Simulation summary

r²SCAN predicts that (0001) intrinsic stacking fault of type I2 with an He interstitial in hexagonal Ti (P63/mmc) has a shortest interatomic distance from He at its lowest-energy position in the fault of 1.963 Å, a nearest-neighbor distance of He far from the fault of 1.84 Å and a V_rel (far from the fault) of 6.8 Å³.